First-principles data

Task: estimate the r2SCAN+rVV10 result for the reaction MoOCl4 → MoOCl3* + Cl* on W(110) with a (2×1) array of threefold-coordinated O adatoms at a coverage of 0.5 ML (1.13 nm² cell) (remark: a structure isn't fully relaxed).
Answer: Bader net atomic charge of the reacting Mo at the saddle point 1.48 e and Bader net atomic charge of the reacting Cl at the saddle point -0.52 e

Task: estimate the r2SCAN+rVV10 result for the reaction C7H15F3NSi* → CH2* + C6H13F3NSi* at a full inhibitor layer of (dimethylamino)dimethyl(3,3,3-trifluoropropyl)silane (bound by SiMe2(C2H4CF3)(NMe2) → SiC7H15NF3* + ½ H2; 2.0 per nm²) on bare Mo(110) surface (1.54 nm² cell) (remark: the reference surface relaxed to a lower form).
Answer: Bader net atomic charge of the reacting Mo at the saddle point 0.23 e, Bader net atomic charge of the reacting Si at the saddle point 2.50 e, Bader net atomic charge of the reacting C at the saddle point -1.08 e and Bader net atomic charge of the reacting N at the saddle point -1.45 e